Calculated properties

(Al, Mo) co-doped anatase TiO2 (2 Al_Ti + 1 Mo_Ti in 16 f.u.), space group P-4m2, lowest-energy configuration sampled, fully relaxed at zero pressure | r2SCAN+rVV10 (remark: not checked against measurements) | effective coordination number of Al: 6 | largest displacement of Al from its ideal site: 0.03 Å | mean bond length of Mo: 1.904 Å | shortest bond of Mo: 1.888 Å | effective coordination number of Mo: 6 | largest displacement of Mo from its ideal site: 0.00 Å
wurtzite Al0.67Sc0.33N with 2.08% In on the cation sublattice, zero external stress, random alloy modelled by one Al31Sc16InN48 SQS | r2SCAN+rVV10 | effective coordination number of Al: 4.0 | mean bond length of Al: 1.909 Å | effective coordination number of Sc: 4.0 | mean bond length of Sc: 2.074 Å | effective coordination number of In: 4.0 | mean bond length of In: 2.121 Å
wurtzite AlN with 33.3% Gd on the cation sublattice, zero external stress, random alloy modelled by one Al32Gd16N48 SQS | r2SCAN+rVV10 | effective coordination number of Al: 3.9 | mean bond length of Al: 1.924 Å | effective coordination number of Gd: 4.0 | mean bond length of Gd: 2.259 Å | effective coordination number of N: 3.3 | mean bond length of N: 1.966 Å
wurtzite AlN with Be on 8.33% of the cation sites and O on 8.33% of the anion sites, stress-free, one quasi-random Al44Be4N44O4 cell | r2SCAN+rVV10 | effective coordination number of Al: 4.0 | mean bond length of Al: 1.880 Å | effective coordination number of Be: 3.0 | mean bond length of Be: 1.708 Å | effective coordination number of N: 3.9 | mean bond length of N: 1.867 Å
wurtzite Al0.75Sc0.25N with 8.33% La on the cation sublattice, (0001) growth plane, 0% biaxial strain, disorder represented by a single quasi-random Al32Sc12La4N48 supercell | r2SCAN+rVV10 | effective coordination number of Al: 4.0 | mean bond length of Al: 1.913 Å | effective coordination number of La: 4.0 | mean bond length of La: 2.324 Å | effective coordination number of Sc: 4.0 | mean bond length of Sc: 2.093 Å
tetragonal P42/nmc Hf0.75Zr0.25O2 with Al substituting 12.5% of the cation sites and charge-compensating vacancies on 3.12% of the O sites, zero external stress, random alloy modelled by one Hf21Zr7Al4O62 SQS | r2SCAN+rVV10 (remark: the tetragonal cell is distorted, and is tetragonal only on average) | effective coordination number of Al: 4.5 | mean bond length of Al: 1.842 Å | effective coordination number of Hf: 6.4 | mean bond length of Hf: 2.117 Å | effective coordination number of Zr: 6.7 | mean bond length of Zr: 2.152 Å
monoclinic P21/c ZrO2 co-doped with Al (12.5%) and Ta (12.5%) on the cation sublattice, zero external stress, random alloy modelled by one Zr24Al4Ta4O64 SQS | r2SCAN+rVV10 | effective coordination number of Al: 5.2 | mean bond length of Al: 1.926 Å | effective coordination number of Zr: 6.5 | mean bond length of Zr: 2.127 Å | effective coordination number of Ta: 6.3 | mean bond length of Ta: 2.029 Å
O-doped rock-salt (Fm3̄m) AlN with 12.5% O on the anion sublattice and 4.17% charge-compensating vacancies on the cation sublattice, variable-cell relaxation to zero stress, Al46N42O6 supercell | r2SCAN+rVV10 | effective coordination number of Al: 5.9 | mean bond length of Al: 2.005 Å | effective coordination number of N: 5.9 | mean bond length of N: 2.010 Å | effective coordination number of O: 4.6 | mean bond length of O: 1.964 Å